Compound, System, Functional, Remark, Initial-state Zn 1s binding-energy shift (relative to its element's mean in the defect-free film) [eV], Initial-state Zn 1s binding-energy shift (relative to the same atom without the defect) [eV]
amorphous indium gallium zinc oxide with an atomic ratio of In:Ga:Zn = 1:1:4, "Zn atom (bonded to 5 O; 2.46 Å from the defect) at interstitial H (charge -1; as H on metal; nearest metals Ga at 1.6 Å, In at 2.2 Å, Zn at 2.5 Å, In at 3.4 Å and Ga at 3.5 Å)", r2SCAN meta-GGA, "not checked against measurements; a learned potential made the glass; usually not the lowest form at this charge; includes a lasting rearrangement of the glass; without the cell's charged background, about 0.2 eV higher per unit of positive charge; with the core hole its sign may differ", 0.13, -0.04
amorphous InGaZnO4 of low density (5.53 g/cm³), "Zn atom (bonded to 4 O; 3.46 Å from the defect) at an O vacancy holding one H (charge +1; as H on metal; the missing O was bonded to 1 In, 2 Ga and 1 Zn; nearest metals Ga at 1.7 Å, In at 2.5 Å, Ga at 2.6 Å, Zn at 2.7 Å and Ga at 3.4 Å)", r2SCAN meta-GGA, "not checked against measurements; a learned potential made the glass; without the cell's charged background, about 0.2 eV higher per unit of positive charge; with the core hole its sign may differ", -0.09, -0.07